In₃O₃N [R3̄m, no. 166]; r2SCAN shifted to the HSE06 gap; long-wavelength refractive index: 2.18; electronic contribution to the dielectric constant: 4.74; real refractive index (589 nm): 2.34; birefringence Δn at long wavelengths: 0.045; Δn at 589 nm: 0.035; optical absorption edge at 1 μm⁻¹ (direct transitions only): 2.32 eV
Ni-MOF-74 (C₈H₂Ni₂O₆); r2SCAN+rVV10 shifted to the HSE06 gap; long-wavelength refractive index: 1.48; electronic contribution to the dielectric constant: 2.20; real refractive index (589 nm): 1.54; birefringence Δn at long wavelengths: 0.098; Δn at 589 nm: 0.138; constringence: 7.7
ZrPN₃ [C2/c, no. 15]; r2SCAN shifted to the HSE06 gap; long-wavelength refractive index: 2.46; electronic contribution to the dielectric constant: 6.06; real refractive index (589 nm): 2.56; birefringence Δn at long wavelengths: 0.172; Δn at 589 nm: 0.199; constringence: 20
Rb₂CeI₄Cl₂ [C2/m, no. 12]; r2SCAN+rVV10 shifted to the HSE06 gap; long-wavelength refractive index: 2.02; electronic contribution to the dielectric constant: 4.10; real refractive index (589 nm): 2.50; birefringence Δn at long wavelengths: 0.199; Δn at 589 nm: 0.733; optical absorption edge at 1 μm⁻¹ (direct transitions only): 2.11 eV
ordered Hf₀.₂₅Zr₀.₇₅O₂ [P1, no. 1]; r2SCAN shifted to the HSE06 gap; long-wavelength refractive index: 2.13; electronic contribution to the dielectric constant: 4.55; real refractive index (589 nm): 2.17; birefringence Δn at long wavelengths: 0.060; Δn at 589 nm: 0.065; constringence: 42
Bi₂P₄O₁₃ [C2/c, no. 15]; r2SCAN shifted to the HSE06 gap+SOC; long-wavelength refractive index: 1.77; electronic contribution to the dielectric constant: 3.12; real refractive index (589 nm): 1.80; birefringence Δn at long wavelengths: 0.055; Δn at 589 nm: 0.061; constringence: 38
C9H8MgN2O6 [Cc]; r2SCAN+rVV10 shifted to the HSE06 gap; long-wavelength refractive index: 1.75; electronic contribution to the dielectric constant: 3.07; real refractive index (589 nm): 1.80; birefringence Δn at long wavelengths: 0.313; Δn at 589 nm: 0.368; constringence: 21
C₁₀H₁₈P₂Pb [C2/c, no. 15]; r2SCAN+rVV10 shifted to the HSE06 gap; long-wavelength refractive index: 2.02; electronic contribution to the dielectric constant: 4.08; real refractive index (589 nm): 2.15; birefringence Δn at long wavelengths: 0.263; Δn at 589 nm: 0.392; optical absorption edge at 1 μm⁻¹ (direct transitions only): 3.15 eV
SrLaCrO₄ [I4mm, no. 107]; r2SCAN+U shifted to the HSE06 gap; long-wavelength refractive index: 2.07; electronic contribution to the dielectric constant: 4.30; real refractive index (589 nm): 2.12; birefringence Δn at long wavelengths: 0.043; Δn at 589 nm: 0.045; constringence: 33
LaCrPoO6 [P-31c]; r2SCAN shifted to the HSE06 gap; long-wavelength refractive index: 2.35; electronic contribution to the dielectric constant: 5.53; real refractive index (589 nm): 2.97; birefringence Δn at long wavelengths: 0.466; Δn at 589 nm: 1.189; optical absorption edge at 1 μm⁻¹ (direct transitions only): 2.18 eV
Rb₂Cu₂ThTe₄ [C2/m, no. 12]; r2SCAN+rVV10 shifted to the HSE06 gap; long-wavelength refractive index: 2.69; electronic contribution to the dielectric constant: 7.25; real refractive index (589 nm): 3.14; birefringence Δn at long wavelengths: 0.265; Δn at 589 nm: 0.585; optical absorption edge at 1 μm⁻¹ (direct transitions only): 1.61 eV
C₈H₇IO₂Ru [P1̄, no. 2]; r2SCAN+rVV10 shifted to the HSE06 gap; long-wavelength refractive index: 1.90; electronic contribution to the dielectric constant: 3.63; real refractive index (589 nm): 1.96; birefringence Δn at long wavelengths: 0.142; Δn at 589 nm: 0.174; constringence: 22